crystal	space group	system	method	result	measured
Sr24Ca7MnO32	R3m	-	r2SCAN	shear modulus G 60 GPa; Young's modulus (Y) 147 GPa	-
inverse spinel Zn2SnO4	Imma	-	HSE06	calculated E_g (direct) 2.81 eV; calculated band gap with SOC 2.81 eV	-
Sc4V23NiGe24	C2	-	PBEsol	V/N 14.6 Å³ per atom	-
Ba24Sr11LuO36	Pmmm	-	r2SCAN0	formation energy -2.80 eV/atom	-
Cu16Mg7VO32	Cm	-	r2SCAN+U	bulk modulus 87 GPa	-
ordered Sb2Te0.75S2.25	P-1	-	HSE06+D3	calculated E_g (direct) 1.36 eV; calculated band gap with SOC 1.25 eV; density 5.54 g/cc; E_compound − E_competing phases 34 meV atom⁻¹	-
C11b Zr2Pd	-	-	r2SCAN	density 7.99 g/cc; E_compound − E_competing phases -35 meV atom⁻¹; cohesive energy 5.65 eV/atom; N(E_F) 0.61 per eV per atom	Zr2Pd (amorphous): density = 7.84 g/cm³ (melt-spun metallic glass, nominal composition)
Ca2Pd2Al	C2/c	neutral Ca vacancy, at the Ca-rich extreme	r2SCAN	formation enthalpy 2.53 eV	-